r2SCAN, for the best-conducting or the mean polarisation run on Al2Ac (P63/mmc, no. 194) finished: first plasmon energy Ep (best-conducting or mean polarisation) = 12.39 eV
r2SCAN+rVV10, for the best-conducting or the mean polarisation run on Ti2O2N (P-3m1, no. 164) finished: first plasmon energy Ep (best-conducting or mean polarisation) = 12.61 eV
r2SCAN, for the best-conducting or the mean polarisation run on In6HgCa (Fm-3m, no. 225) finished: first plasmon energy Ep (best-conducting or mean polarisation) = 11.25 eV
r2SCAN, for the best-conducting or the mean polarisation run on RaAu (Pm-3m) finished: first plasmon energy Ep (best-conducting or mean polarisation) = 2.57 eV
r2SCAN+rVV10, for the best-conducting or the mean polarisation run on BaZr2SbTe5 (Imm2) finished: first plasmon energy Ep (best-conducting or mean polarisation) = 14.02 eV
r2SCAN, for the best-conducting or the mean polarisation run on TaZn3 (Pm-3m) finished: first plasmon energy Ep (best-conducting or mean polarisation) = 16.30 eV
r2SCAN+rVV10, for the best-conducting or the mean polarisation run on HgNaCl (P4/nmm, no. 129) finished: first plasmon energy Ep (best-conducting or mean polarisation) = 4.10 eV
r2SCAN, for the best-conducting or the mean polarisation run on Sn3Cd3Lu2 (Fmmm, no. 69), wavelength: 633, thickness: 10 finished: first plasmon energy Ep (best-conducting or mean polarisation) = 13.21 eV
PBEsol, for the best-conducting or the mean polarisation run on NbSi (Cmcm, no. 63), wavelength: 1550, thickness: 10 finished: first plasmon energy Ep (best-conducting or mean polarisation) = 19.71 eV
r2SCAN, for the best-conducting or the mean polarisation run on θ-Al2Cu (I4/mcm, no. 140) finished: first plasmon energy Ep (best-conducting or mean polarisation) = 16.52 eV
PBEsol, for the best-conducting or the mean polarisation run on Cd4Mg4Ba (I4/mmm, no. 139), wavelength: 800, thickness: 10 finished: first plasmon energy Ep (best-conducting or mean polarisation) = 8.39 eV
r2SCAN, for the best-conducting or the mean polarisation run on Ga3PdMg2 (Cmcm, no. 63) finished: first plasmon energy Ep (best-conducting or mean polarisation) = 14.42 eV
r2SCAN, for the best-conducting or the mean polarisation run on IrRhP (F-43m, no. 216) finished: first plasmon energy Ep (best-conducting or mean polarisation) = 22.04 eV
r2SCAN, for the best-conducting or the mean polarisation run on Th5SbTe4 (I4/m, no. 87) (remark: above a zero of ε1 at 2.18 eV that is too damped to count) finished: first plasmon energy Ep (best-conducting or mean polarisation) = 11.84 eV
r2SCAN+rVV10, for the best-conducting or the mean polarisation run on L10 ZnPt finished: first plasmon energy Ep (best-conducting or mean polarisation) = 16.44 eV
r2SCAN+rVV10, for the best-conducting or the mean polarisation run on KNaSn (P63/mmc) finished: first plasmon energy Ep (best-conducting or mean polarisation) = 9.44 eV
r2SCAN, for the best-conducting or the mean polarisation run on BaGe3 (I4/mmm) finished: first plasmon energy Ep (best-conducting or mean polarisation) = 12.53 eV
r2SCAN+rVV10, for the best-conducting or the mean polarisation run on 1T-ZrTe2 finished: first plasmon energy Ep (best-conducting or mean polarisation) = 17.05 eV
r2SCAN+rVV10, for the best-conducting or the mean polarisation run on Hf9Mg4Li2N14 (P-3m1, no. 164) (remark: above a zero of ε1 at 0.44 eV that is too damped to count) finished: first plasmon energy Ep (best-conducting or mean polarisation) = 2.47 eV
r2SCAN+rVV10, for the best-conducting or the mean polarisation run on Ta3KS6 (R-3, no. 148) finished: first plasmon energy Ep (best-conducting or mean polarisation) = 2.56 eV
r2SCAN+rVV10, for the best-conducting or the mean polarisation run on SnHg2F3 (R-3m, no. 166) finished: first plasmon energy Ep (best-conducting or mean polarisation) = 3.12 eV
r2SCAN, for the best-conducting or the mean polarisation run on Hg2Fr (Imma, no. 74) (remark: above a zero of ε1 at 1.76 eV that is too damped to count) finished: first plasmon energy Ep (best-conducting or mean polarisation) = 6.12 eV
r2SCAN+rVV10, for the best-conducting or the mean polarisation run on BiCaI (P4/nmm, no. 129) finished: first plasmon energy Ep (best-conducting or mean polarisation) = 2.46 eV
r2SCAN+rVV10, for the best-conducting or the mean polarisation run on Cu3K2S3 (P-62m, no. 189) finished: first plasmon energy Ep (best-conducting or mean polarisation) = 1.80 eV
r2SCAN, for the best-conducting or the mean polarisation run on MgPtGa (Pnma) finished: first plasmon energy Ep (best-conducting or mean polarisation) = 17.12 eV
r2SCAN+D4, for the best-conducting or the mean polarisation run on Zr2Se3 (Immm, no. 71) finished: first plasmon energy Ep (best-conducting or mean polarisation) = 1.77 eV
r2SCAN, for the best-conducting or the mean polarisation run on ThSbTe (P4/nmm, no. 129) finished: first plasmon energy Ep (best-conducting or mean polarisation) = 16.09 eV
r2SCAN, for the best-conducting or the mean polarisation run on PdAlGe (F-43m) (remark: above a zero of ε1 at 2.10 eV that is too damped to count) finished: first plasmon energy Ep (best-conducting or mean polarisation) = 16.64 eV
r2SCAN, for the best-conducting or the mean polarisation run on Bi2Na4Te (I4/mmm, no. 139) finished: first plasmon energy Ep (best-conducting or mean polarisation) = 2.83 eV
r2SCAN+rVV10, for the best-conducting or the mean polarisation run on Lu2Ir2Al (Immm), wavelength: 633, thickness: 10 (remark: above a zero of ε1 at 2.62 eV that is too damped to count) finished: first plasmon energy Ep (best-conducting or mean polarisation) = 17.23 eV
r2SCAN, for the best-conducting or the mean polarisation run on AlLi8N (P3m1, no. 156), wavelength: 800, thickness: 10 finished: first plasmon energy Ep (best-conducting or mean polarisation) = 5.44 eV
r2SCAN, for the best-conducting or the mean polarisation run on SrNi2Ge (P63/mmc) (remark: above a zero of ε1 at 3.79 eV that is too damped to count) finished: first plasmon energy Ep (best-conducting or mean polarisation) = 12.37 eV